Heusler Co2MnSb [Fm-3m] by r2SCAN → modulus of rigidity 89 GPa, Young modulus 230 GPa
Ag5Cl7 [P-1] by r²SCAN+rVV10 → modulus of rigidity 11 GPa, Young modulus 31 GPa
CsAuSiS3 [C2/m] by r²SCAN+rVV10 → modulus of rigidity 8 GPa, Young modulus 20 GPa
CuMgInTe3 [C2221] by r²SCAN+rVV10 → modulus of rigidity 18 GPa, Young modulus 47 GPa
CeNi4Zn8 [I4/mmm] by r2SCAN → modulus of rigidity 40 GPa, Young modulus 108 GPa
ordered ZnGe0.5Si0.5N2 [Pmn21] by r2SCAN → modulus of rigidity 111 GPa, Young modulus 282 GPa
Sr11In3Ga4 [Fm-3m] by PBEsol → modulus of rigidity 15 GPa, Young modulus 38 GPa
HoScOs [Pnma] by r2SCAN → modulus of rigidity 38 GPa, Young modulus 102 GPa